Simulation summary

Within r²SCAN, BaPd2Si2 in P4/mmm is found to have a density of 6.70 g/cm3, a decomposition energy (negative if stable) of 121 meV/atom, a cohesive energy per atom of 4.56 eV/atom and a density of states at the Fermi energy of 0.36 per eV per atom.
The (01-13) facet of Ca3In2Te4 in No. 164 was studied in r²SCAN, where its γ_surf equals 0.28 J/m^2.
Within r²SCAN, the (100) facet of ScNi4In in No. 216 (nonmagnetic calculation) is found to have an electron work function of 3.60 eV.
The (131) facet of Li4Sr2LuAlSiN6 in No. 8 was studied in r²SCAN, where its γ_surf equals 1.00 J/m^2.
Sc2Zr5O13 in R3 was studied in DD-r2SCANH with spin-orbit coupling, where its DD-r2SCANH minimum direct gap minus fundamental gap equals 0.11 eV.
Within r²SCAN, P2O3 in No. 14 is found to have a formation energy from the elements of -1.62 eV/atom. As measured, P4O6 (P21/m) has a formation enthalpy of -1640.1 kJ/mol (derived using P4O10 formation enthalpy of -2983.1 kJ/mol).
NaCu5S3 in No. 182 was studied in PET-MAD corrected by r2SCAN, by classical dynamics, where its activation energy of copper self-diffusion in the defect-free crystal from molecular dynamics with a DFT-corrected interatomic potential equals 1.52 eV.
Within r²SCAN, V3O7 in No. 59 is found to have a total magnetic moment per atom of 0.00 μB/atom.
Within r²SCAN, the (001) facet of Ba2PdSn in No. 11 is found to have a γ_surf of 0.38 J/m^2.
Within r2SCAN+rVV10, LiHg2InS4 in No. 31 is found to have a B_0 of 49 GPa.
Pb2PtSn3O12 in No. 65 was studied in r2SCAN+rVV10, where its modulus of rigidity (G) equals 76 GPa and its Young's modulus E equals 202 GPa.
HgV2O6 in No. 12 was studied in HSE06, where its theoretical band gap E_g equals 3.35 eV.
Within r²SCAN, Sc6Ta3C8Br in No. 164 is found to have a modulus of rigidity (G) of 96 GPa and a Young's modulus E of 242 GPa.
Within r2SCAN+rVV10, Hg17Te2 in P-3m1 is found to have a density of 11.93 g/cm3, a cohesive energy per atom of 0.91 eV/atom and a density of states at the Fermi energy of 0.28 per eV per atom.
GaVCl3 in R3c was studied in r2SCAN+rVV10, where its m_e* equals 1.53 m_0.
Ra2CaH2O2 in I4/mmm (start: r²SCAN) was studied in G0W0@r2SCAN, where its min. E_g^dir (G0W0, r2SCAN start) equals 5.20 eV and its E_g,dir − E_g (G0W0 on r2SCAN) equals 0.40 eV.
Y3AlO6 in No. 14 was studied in r²SCAN, where its total magnetic moment per atom equals 0.00 μB/atom.
Within r²SCAN, the (001) facet of Ca3Pt2 in No. 12 is found to have a γ_surf of 0.42 J/m^2.
Within r²SCAN, Sc2CoGe6 in No. 38 is found to have a total magnetic moment per atom of 0.00 μB/atom.
perovskite LaYO3 (ion: O, by: vacancy, directions: 3) was studied in a learned potential (on structures that it relaxed and DFT didn't), where its ML-potential V_O diffusion barrier E_mig for transport in all three directions equals 0.54 eV.
Within HSE06, KLiCuPO4 in No. 4 is found to have a total magnetic moment per atom of 0.00 μB/atom.
Within HSE06, BaAg8S5 in No. 11 is found to have a theoretical smallest direct band-gap energy E_g,dir of 1.76 eV.
Within r2SCAN+rVV10, Ba2BiInS5 in No. 62 is found to have a density of 4.99 g/cm3, a decomposition energy (negative if stable) of 50 meV/atom and a cohesive energy per atom of 4.23 eV/atom. In experiments on Ba2BiInS5 (Cmc21), the density is 5.118 g/cm³ (single crystal, 293 K, X-ray density, single-crystal X-ray diffraction).
Within r²SCAN, the (112) facet of Na2BeSiSe4 in No. 15 is found to have a γ_surf of 0.21 J/m^2.